| Crystal | Space group | Theory | Remark | Total magnetic moment per atom [μB per atom] |
|---|---|---|---|---|
| BiO₆Sm₃ | Ia3̄ | r2SCAN meta-GGA | 4f moments left out | 0.00 |
| AgHfRbTe₃ | P2₁/m | r2SCAN meta-GGA | - | 0.00 |
| BiCd2O2(AsO4) | Cmc21 | r2SCAN+rVV10 | - | 0.00 |
| O₃₂SbZr₁₅ | P1 | PBE0 | the magnetic order is undecided | 0.02 |
| Bi₃InS₆ | P2₁/m | HSE06+D3 | - | 0.00 |
| MnN | F4̄3m | r2SCAN meta-GGA | - | 0.00 |
| As₅Re₄S₄ | F4̄3m | r2SCAN+rVV10 | - | 0.00 |
| TiP2 | Pnma | r2SCAN+rVV10 | - | 0.00 |
| Mg2CdZnSe4 | Pmn21 | r2SCAN meta-GGA | - | 0.00 |
| MgMo₃S₄ | P1̄ | r2SCAN+rVV10 | - | 0.00 |
| Cu2HgSnTe2S2 | C2 | HSE06+D3 | - | 0.00 |
| O₇Rb₂Sn₃ | Pnma | r2SCAN meta-GGA | - | 0.00 |
| CaO₆SnTe | P312 | r2SCAN meta-GGA | - | 0.00 |
| stishovite (O₂Si) | P4₂/mnm | r2SCAN meta-GGA | - | 0.00 |
| AsSe2 | C2/m | r2SCAN+D4 | - | 0.00 |
| As₃₁Be₁₆PSi₁₆ | C2 | r2SCANh | - | 0.00 |
| red bronze KMo₃O₉ | - | r2SCAN meta-GGA | - | 0.00 |
| Zn3Al2Te6 | C2 | HSE06 hybrid DFT | - | 0.00 |
| RuSi₁₆Zr₁₅ | C2 | r2SCAN meta-GGA | - | 0.00 |
| CuGePS | R3m | r2SCAN meta-GGA | - | 0.00 |
| kagome CoSn | - | DFT (PBEsol) | - | 0.00 |
| TaPd9Sn2 | P4/mmm | r2SCAN meta-GGA | - | 0.00 |
| As₇In₃₂P₂₄Pd | Cm | r2SCAN+rVV10 | - | 0.00 |
| CaIn | I4/mmm | r2SCAN meta-GGA | - | 0.00 |